Computed values

We ran PBEsol on rescaled r²SCAN geometries on a single C atom inserted into amorphous Ta50N32O18 (mean over cells, without zero-point energy) (remark: not checked against measurements; a cell of the glass isn't fully settled; the settled glass's own saddles weren't calculated, which makes the barrier unsure; leaves out a cell with no converged saddle; for H in metallic glasses such barriers are mostly above the measured ones; a learned potential made the glass) and found that its permeation activation energy E_perm per atom, with bulk diamond as carbon reference is 2.47 eV. When an extra F atom in amorphous TaC (in one cell, at the highest saddle of the easiest endless path, with nearby atoms Ta 1.97, Ta 2.12, C 2.15 Å away, without zero-point energy) is calculated with PBEsol on rescaled r²SCAN geometries (remark: not checked against measurements; an unconverged hop may be higher; for H in metallic glasses such barriers are mostly above the measured ones; a learned potential made the glass), the E_a for permeation from F2(g) per atom is -0.01 eV. When a single Cl atom inserted into amorphous Ta4N (in one cell, at the highest saddle of the easiest endless path, with nearby atoms Ta 2.30, Ta 2.30, Ta 2.41, Ta 2.51, Ta 2.79, Ta 2.80 Å away, without zero-point energy) is calculated with RPBE on rescaled r²SCAN geometries (remark: not checked against measurements; for H in metallic glasses such barriers are mostly above the measured ones; a learned potential made the glass), the E_a for permeation from Cl2(g) per atom is 3.39 eV. We ran PBEsol on rescaled r²SCAN geometries on a single Ar atom inserted into amorphous Ti37Al27C36 (in one cell, at the highest saddle of the easiest endless path, with nearby atoms Al 2.55, Al 2.60, Al 2.65, Al 2.85, Al 3.07, Al 3.11, Al 3.22, Ti 3.45, Ti 3.56 Å away, without zero-point energy) (remark: not checked against measurements; for H in metallic glasses such barriers are mostly above the measured ones; a learned potential made the glass) and found that its apparent activation energy of Ar permeation per atom, gas-phase reference is 6.47 eV. We ran PBEsol on rescaled r²SCAN geometries on an extra C atom in amorphous TaC (mean over cells, without zero-point energy) (remark: not checked against measurements; a cell of the glass isn't fully settled; the settled glass's own saddles weren't calculated, which makes the barrier unsure; the chain of hops may not join up in DFT; exchange with the host's own atoms wasn't searched, and may be easier; for H in metallic glasses such barriers are mostly above the measured ones; a learned potential made the glass) and found that its permeation activation energy E_perm per atom, with bulk diamond as carbon reference is 2.75 eV. We ran PBEsol on rescaled r²SCAN geometries on a single H atom inserted into amorphous Ru80P20 (in one cell, at the highest saddle of the easiest endless path, with nearby atoms Ru 1.69, Ru 1.71, Ru 1.75 Å away, without zero-point energy) (remark: the same calculation in r2SCAN missed its lab check on diffusion barriers; for H in metallic glasses such barriers are mostly above the measured ones; a learned potential made the glass) and found that its E_a for permeation from H2(g) per atom is 0.56 eV and its activation energy for diffusion is 0.71 eV. When an extra Ar atom in amorphous Ta4N5 (in one cell, at the highest saddle of the easiest endless path, with nearby atoms Ta 2.48, Ta 2.49, N 2.59, Ta 2.62, N 2.65, N 2.71 Å away, without zero-point energy) is calculated with RPBE on rescaled r²SCAN geometries (remark: not checked against measurements; for H in metallic glasses such barriers are mostly above the measured ones; a learned potential made the glass), the apparent activation energy of Ar permeation per atom, gas-phase reference is 7.30 eV and the activation energy for diffusion is 3.47 eV. We ran PBEsol on rescaled r²SCAN geometries on a single S atom inserted into amorphous W2N (in one cell, at the highest saddle of the easiest endless path, with nearby atoms W 2.29, W 2.35, W 2.38, W 2.40, W 2.40, N 2.48, N 2.59 Å away, without zero-point energy) (remark: not checked against measurements; the glass itself settled at a saddle, which makes this unsure; a cell of the glass isn't fully settled; the settled glass's own saddles weren't calculated, which makes the barrier unsure; for H in metallic glasses such barriers are mostly above the measured ones; a learned potential made the glass) and found that its activation energy of permeability (per atom, from triplet-state S2 gas) is 2.04 eV.